Simulation summary

At the r2SCAN+rVV10 level, InGeTe<sub>3</sub> (P-31m, no. 162) shows a VB1–VB2 splitting of 0.00 eV.
According to DFT (r2SCAN), NaBa<sub>5</sub>Pd<sub>2</sub> (Immm, no. 71) has a bulk resistivity times mean free path along the axis where the product is largest of 51.5 ×10⁻¹⁶ Ω m² and a spin polarization of the current of -9 %.
At the hybrid DFT (HSE06) level, Ba3Mg2PuO9 (P-3m1) shows a calculated VBM–CBM gap of 0.00 eV.
According to DFT (r2SCAN), Pd<sub>3</sub>PtSb<sub>2</sub> (Cmc2<sub>1</sub>, no. 36) has a 450 nm reflectance of 53 %, a 550 nm reflectance of 56 %, a 633 nm reflectance of 59 % and a 650 nm reflectance of 60 %.